First-principles data

Formula; System; Functional; Remark; co-adsorption energy of the two reactant molecules (negative if bound) [eV]
single-silanol-terminated (101) surface of α-cristobalite SiO2 with a hydroxyl density of 4.9 nm⁻²; etch step (*O)3SiF + HCl(g) + H2O(g) → (*O)2SiClF + *OH + H2O(g) (HCl breaking the Si-O back bond, with H2O as the proton's relay), in-plane cell area of 1.63 nm²; rev-vdW-DF2//r2SCAN+rVV10; "not checked against measurements; a proton is already shared or passed in the adsorbed state"; -1.29